crystal & symmetry & system & theory & remark & result \\
\hline
Mg3Zn3S4Te2 & P3m1 & - & DFT (r2SCAN) & - & lowest optical phonon at the zone centre (negative if imaginary) 26.80 cm⁻¹; mean lattice thermal conductivity at 300 K 5.591 W/(m K); lattice thermal conductivity across the c axis at 300 K 6.680 W/(m K); mean lattice thermal conductivity at 300 K with a single isotope of each element 5.777 W/(m K) \\
Be3Zn5S7Se & P3m1 & - & DFT-PBEsol & - & lowest optical phonon at the zone centre (negative if imaginary) 35.71 cm⁻¹; mean electronic relative permittivity 5.960; lattice thermal conductivity across the c axis at 300 K 15.64 W/(m K); lattice thermal conductivity along the c axis at 300 K 9.415 W/(m K); mean lattice thermal conductivity at 300 K with a single isotope of each element 14.31 W/(m K); long-wavelength refractive index (mean over directions) 2.441 \\
orthorhombic C4 Si3 Ti1 & Pmm2, no. 25 & (001)-plane biaxial strain: -0.5% & r2SCAN+D3(BJ)-ATM & - & lowest optical phonon at the zone centre (negative if imaginary) 200.2 cm⁻¹; mean electronic relative permittivity 9.142; long-wavelength refractive index (mean over directions) 3.024 \\
trigonal S1 Se3 Zn4 & P3m1, no. 156 & (0001)-plane biaxial strain: -1% & DFT-PBEsol & - & lowest optical phonon at the zone centre (negative if imaginary) 42.70 cm⁻¹; mean electronic relative permittivity 6.937; long-wavelength refractive index (mean over directions) 2.634 \\
orthorhombic Hf2 N3 Nb1 & Immm, no. 71 & - & DFT (r2SCAN) & - & lowest optical phonon at the zone centre (negative if imaginary) 98.04 cm⁻¹ \\
orthorhombic Ge1 Li2 Se2 Te1 & Imm2, no. 44 & (001)-plane biaxial strain: +3% & DFT (r2SCAN) & - & lowest optical phonon at the zone centre (negative if imaginary) 63.57 cm⁻¹ \\
tetragonal S4 Sc2 Sr1 & I422, no. 97 & - & PET-MAD-S 1.6+D3(BJ) (machine-learned potential) & - & lowest optical phonon at the zone centre (negative if imaginary) 52.48 cm⁻¹ \\
tetragonal Al1 Re2 & I4/mmm, no. 139 & - & DFT-PBEsol & - & lowest optical phonon at the zone centre (negative if imaginary) 209.3 cm⁻¹; resistivity from phonons at 300 K (in the basal plane) 12.04 μΩ cm; resistivity from phonons at 300 K (along c) 20.32 μΩ cm; electron-phonon coupling constant λ 0.346; electrons' mean free path at 300 K 10.88 nm \\
tetragonal Ir2 Pd1 Ti3 & P4/mmm, no. 123 & - & SevenNet-0 (machine-learned potential) & - & lowest optical phonon at the zone centre (negative if imaginary) 48.21 cm⁻¹ \\
tetragonal Ag1 In5 & P4/mmm, no. 123 & - & DFT-PBEsol & - & lowest optical phonon at the zone centre (negative if imaginary) 17.57 cm⁻¹ \\
TiZrC2 & R-3m & - & hybrid DFT (HSE06) & - & lowest optical phonon at the zone centre (negative if imaginary) 218.1 cm⁻¹ \\
rhombohedral Al3 As2 In1 Sb2 & R3m, no. 160 & P = 3 GPa & PET-OMAD-S (machine-learned potential) & - & lowest optical phonon at the zone centre (negative if imaginary) 35.89 cm⁻¹ \\
Ti3Pb & P63/mmc & - & optB88-vdW & - & lowest optical phonon at the zone centre (negative if imaginary) 57.25 cm⁻¹ \\
cubic Al1 Co7 & Fm$\bar{3}$m, no. 225 & uniaxial strain ∥ [001]: +1.5%, transverse dimensions constant & MEAM (force field) & - & lowest optical phonon at the zone centre (negative if imaginary) -60.39 cm⁻¹ \\
MgCd2ZnSO3 & Pm & -0.8% uniaxial strain along [010] & DFT-PBEsol & - & lowest optical phonon at the zone centre (negative if imaginary) 59.32 cm⁻¹ \\
MnCr2SnO6 & R3 & - & DFT-PBEsol & - & lowest optical phonon at the zone centre (negative if imaginary) 157.0 cm⁻¹ \\
NaLa2TaO6 & P21/c & +2.25% shear strain between [010] and [100] & DFT (r2SCAN) & - & lowest optical phonon at the zone centre (negative if imaginary) 61.43 cm⁻¹ \\
γ-germanium nitride & - & - & DFT-PBEsol & - & lowest optical phonon at the zone centre (negative if imaginary) 149.0 cm⁻¹ \\
orthorhombic Ge1 Pb1 & Imm2, no. 44 & - & DFT (r2SCAN) & metallic, and in good metals electrons carry most of the heat; the lattice part leaves out scattering by electrons, so may be too high & lowest optical phonon at the zone centre (negative if imaginary) 35.84 cm⁻¹; mean lattice thermal conductivity at 300 K 6.065 W/(m K) \\
orthorhombic Cl2 H5 N1 & Imm2, no. 44 & - & PBEsol+D3(BJ) & - & lowest optical phonon at the zone centre (negative if imaginary) 86.88 cm⁻¹ \\
tetragonal C1 Si9 & I$\bar{4}$, no. 82 & - & DFT (r2SCAN) & - & lowest optical phonon at the zone centre (negative if imaginary) 201.0 cm⁻¹; mean lattice thermal conductivity at 300 K 87.15 W/(m K); lattice thermal conductivity across the c axis at 300 K 85.32 W/(m K); lattice thermal conductivity along the c axis at 300 K 90.82 W/(m K); mean lattice thermal conductivity at 300 K with a single isotope of each element 91.22 W/(m K) \\
tetragonal Ge1 Rb2 Se4 Zn1 & I$\bar{4}$2m, no. 121 & (100)-plane biaxial strain: -3% & DFT (r2SCAN) & - & lowest optical phonon at the zone centre (negative if imaginary) 47.72 cm⁻¹; mean electronic relative permittivity 5.031; long-wavelength refractive index (mean over directions) 2.243 \\
ZrTaW2Si2 & Fmm2 & - & DFT-PBEsol & - & lowest optical phonon at the zone centre (negative if imaginary) 93.90 cm⁻¹ \\
orthorhombic Co1 W2 & Cmmm, no. 65 & - & hybrid DFT (HSE06) & - & lowest optical phonon at the zone centre (negative if imaginary) 96.80 cm⁻¹ \\